Calculations on a (011) slab of post-perovskite CaO3Rh (outermost layer 2 O, subsurface O) with DFT (r2SCAN) yield a surface energy of 1.23 J/m². Calculations on a (10-10) slab of hexagonal La3Sb5Ti (space group P6_3/mcm, No. 193) (outermost layer La, subsurface Sb) with r²SCAN+rVV10 yield a surface energy of 0.76 J/m². With DFT (r2SCAN), we obtain for a (112) slab of orthorhombic GaMg4Sr (space group Cmcm, No. 63) (outermost layer Mg, subsurface Ga) a surface energy of 0.70 J/m². Calculations on a (010) slab of monoclinic ordered Cd0.5Zn0.5Te (space group Cm, No. 8) (outermost layer CdZnTe2, subsurface CdZnTe2) with r²SCAN+rVV10 yield a surface energy of 0.39 J/m². With DFT (r2SCAN), we obtain for a (100) slab of tetragonal B2V3 (space group P4/mbm, No. 127) (outermost layer V, subsurface B) a surface energy of 4.20 J/m². With DFT (r2SCAN), we obtain for a (10-11) slab of rhombohedral CoNi3 (space group R-3m, No. 166) (outermost layer a half-occupied layer of Ni, subsurface Ni and Co) a surface energy of 2.47 J/m². With r²SCAN+U, we obtain for a (110) slab of monoclinic O7Si2Ti2 (space group C2/m, No. 12) (outermost layer 2 O, subsurface Ti) a surface energy of 0.85 J/m². Calculations on a (001) slab of triclinic C14H13AgBF4N5 (space group P-1, No. 2) (outermost layer H (out of CH), subsurface H (out of AgH), Ag (out of AgH), C (out of CH) and C) with r²SCAN+rVV10 yield a surface energy of 0.37 J/m². With DFT (r2SCAN), we obtain for a (31-2) slab of monoclinic Bi2MgS4 (space group C2/m, No. 12) (outermost layer S, subsurface Bi) a surface energy of 0.35 J/m². With DFT (r2SCAN), we obtain for a (001) slab of orthorhombic Al2NiY (space group Cmcm, No. 63) (outermost layer Al, subsurface YNi) a surface energy of 1.84 J/m². With DFT (r2SCAN), we obtain for a (10-10) slab of hexagonal As2CoZr6 (space group P-62m, No. 189) (outermost layer Zr, subsurface As) a surface energy of 1.62 J/m². With DFT (r2SCAN), we obtain for a (001) slab of monoclinic C6NbTa5 (space group C2/m, No. 12) (outermost layer a half-occupied layer of Ta2Nb, subsurface 3 C) a surface energy of 3.63 J/m². Calculations on the (001) surface of Ba2GeO4 (space group P21/c) (ending in Ba over O) with DFT (r2SCAN) yield a surface energy of 0.65 J/m². Calculations on a (0001) slab of hexagonal Ni2Ge (dinickel germanide) (space group P6_3/mmc, No. 194) (outermost layer a half-occupied layer of Ni, subsurface NiGe) with DFT (r2SCAN) yield a surface energy of 1.49 J/m². With DFT (r2SCAN), we obtain for a (011) slab of orthorhombic Rb2O2 (rubidium peroxide) (space group Immm, No. 71) (outermost layer Rb, subsurface O) (remark: The ionisation energy lies outside the usual range, so it may be wrong) a surface energy of 0.17 J/m². Calculations on a (11-2) slab of triclinic ruthenium tetraphosphide (outermost layer P, subsurface P, 2 P, P, P and 3 Ru) with DFT (r2SCAN) yield a surface energy of 1.22 J/m².